DFT results

Task: estimate the a collision-limit estimate on ωB97M(2)//PBE0-D3(BJ) result for the gas-phase reaction WBr3 → WBr2 + Br (remark: not checked against measurements; a ground state's spin is unsure).
Answer: common logarithm of an upper bound on the high-pressure-limit rate constant in s⁻¹ at 200 °C -23.6, common logarithm of an upper bound on the high-pressure-limit rate constant in s⁻¹ at 300 °C -16.5 and common logarithm of an upper bound on the high-pressure-limit rate constant in s⁻¹ at 400 °C -11.5

Task: estimate the a collision-limit estimate on ωB97M(2)//PBE0-D3(BJ) result for the gas-phase reaction HfCl3(OPh) → HfCl3 + OPh (remark: not checked against measurements).
Answer: common logarithm of an upper bound on the high-pressure-limit rate constant in s⁻¹ at 200 °C -30.8, common logarithm of an upper bound on the high-pressure-limit rate constant in s⁻¹ at 300 °C -22.2 and common logarithm of an upper bound on the high-pressure-limit rate constant in s⁻¹ at 400 °C -16.2

Q: What does a collision-limit estimate on ωB97M-V//PBE0-D3(BJ) give for the gas-phase reaction Si(NEtMe)4 → Si(NEtMe)3 + NEtMe (remark: not checked against measurements)?
A: The common logarithm of an upper bound on the high-pressure-limit rate constant in s⁻¹ at 200 °C is -25.6, the common logarithm of an upper bound on the high-pressure-limit rate constant in s⁻¹ at 300 °C is -17.5 and the common logarithm of an upper bound on the high-pressure-limit rate constant in s⁻¹ at 400 °C is -11.8.

Q: What does a collision-limit estimate on CCSD(T)//PBE0-D3(BJ) give for the gas-phase reaction HfEtCl3 → HfCl3 + Et (remark: not checked against measurements)?
A: The common logarithm of an upper bound on the high-pressure-limit rate constant in s⁻¹ at 200 °C is -14.4, the common logarithm of an upper bound on the high-pressure-limit rate constant in s⁻¹ at 300 °C is -8.6 and the common logarithm of an upper bound on the high-pressure-limit rate constant in s⁻¹ at 400 °C is -4.5.

Q: What does a collision-limit estimate on PBE0-D3(BJ) give for the gas-phase reaction YCp2(hmds) → YCp2 + hmds (hmds: bis(trimethylsilyl)amido) (remark: not checked against measurements)?
A: The common logarithm of an upper bound on the high-pressure-limit rate constant in s⁻¹ at 200 °C is -28.7, the common logarithm of an upper bound on the high-pressure-limit rate constant in s⁻¹ at 300 °C is -19.9 and the common logarithm of an upper bound on the high-pressure-limit rate constant in s⁻¹ at 400 °C is -13.7.

Task: estimate the a collision-limit estimate on ωB97M-V//PBE0-D3(BJ) result for the gas-phase reaction HfCp2Cl2 → HfCpCl2 + Cp (remark: not checked against measurements).
Answer: common logarithm of an upper bound on the high-pressure-limit rate constant in s⁻¹ at 200 °C -21.6, common logarithm of an upper bound on the high-pressure-limit rate constant in s⁻¹ at 300 °C -14.3 and common logarithm of an upper bound on the high-pressure-limit rate constant in s⁻¹ at 400 °C -9.1

Task: estimate the a collision-limit estimate on ωB97M-V//PBE0-D3(BJ) result for the gas-phase reaction RhCp(CO)(SMe2) → RhCp(CO) + Me2S (remark: not checked against measurements; a ground state's spin is unsure).
Answer: common logarithm of an upper bound on the high-pressure-limit rate constant in s⁻¹ at 200 °C 1.2, common logarithm of an upper bound on the high-pressure-limit rate constant in s⁻¹ at 300 °C 4.3 and common logarithm of an upper bound on the high-pressure-limit rate constant in s⁻¹ at 400 °C 6.5

Q: What does a collision-limit estimate on ωB97M-V//PBE0-D3(BJ) give for the gas-phase reaction Si(nBu)Cl3 → SiCl3 + nBu (remark: not checked against measurements)?
A: The common logarithm of an upper bound on the high-pressure-limit rate constant in s⁻¹ at 200 °C is -22.5, the common logarithm of an upper bound on the high-pressure-limit rate constant in s⁻¹ at 300 °C is -15.0 and the common logarithm of an upper bound on the high-pressure-limit rate constant in s⁻¹ at 400 °C is -9.7.